Computed values

As2Te3, free-standing 2D crystal, +4.8% biaxial strain in its plane by WC -> electron affinity 4.64 eV
TiPt2S2Se4, free-standing 2D crystal, +2% uniaxial strain along a shortest lattice vector, other dimensions held by r²SCAN (remark: doubtful) -> electron affinity 5.00 eV